Computed values

hydroxyl-covered monoclinic HfO₂(1̄11) with OH densities of 2.3 nm⁻² (terminal) and 2.3 nm⁻² (bridging), surface Hf atom (bonded to 6 O, and to Br of the adsorbate; 1.6 Å below the adsorbate-free surface's top heavy atom; one of 3 alike) beside reacted SiBr4 (split into Br3Si (on Hf and O) and Br (on Hf)), coverage 0.76 × 10¹⁴ cm⁻²; r2SCAN ΔSCF on r2SCAN+rVV10 geometries (remark: its lab check passed, but had no case like this; its calibration, in a metal, may not carry over; other products may be lower; less sure for a transition metal in a compound); Hf 4f7/2 binding energy (referenced to the vacuum level of the adsorbate-free surface, calibrated to one measured line) 21.61 eV